Computed values

* Na$_2$Ti$_6$O$_{13}$ (C2/m, no. 12), substitutional Cd impurity at the Na site (CdNa), 1 out of 4: r²SCAN+rVV10 substitution energy 2.99 eV
* Sn$_3$Ge$_2$Si$_7$ (P3m1, no. 156), substitutional C impurity at the Si site (CSi) (site 7 of 7), 1 out of 21: DFT (r2SCAN) substitution energy 1.10 eV
* Pb$_3$Sn$_2$HgTe$_6$ (Pm, no. 6), substitutional Sb impurity at the Te site (SbTe) (next to 5 Pb and 1 Sn), 1 out of 12: DFT-PBEsol substitution energy 0.93 eV
* MoP$_2$ (Cmc2$_1$, no. 36), substitutional Gd impurity at the Mo site (GdMo), 1 out of 12: MACE-MPA-0 (machine-learned potential) substitution energy 1.37 eV
* vysotskite (PdS) (P42/m), Bi substituting for Pd (site 3 of 3), 1 in 16: hybrid DFT (HSE06) (remark: doubtful: it includes the strain energy of another functional's geometry) substitution energy 1.46 eV
* monazite-type LaVO$_4$, substitutional Ti impurity at the vanadium site (Ti$_{\mathrm{V}}$), 1 out of 4: hybrid DFT (HSE06) (remark: doubtful: two programs disagree under PBEsol) substitution energy 1.50 eV
* Zr$_2$TiSnS$_8$ (P2/m, no. 10), substitutional N impurity at the S site (NS) (site 2 of 4), 1 out of 16: r²SCAN+D3(BJ)-ATM+SOC (remark: doubtful: it includes the strain energy of another functional's geometry) substitution energy 2.03 eV
* Au$_4$Ga$_3$Sb$_3$ (P3m1, no. 156), substitutional Ag impurity at the Au site (AgAu) (site 3 of 4), 1 out of 12: DFT-PBEsol substitution energy 0.57 eV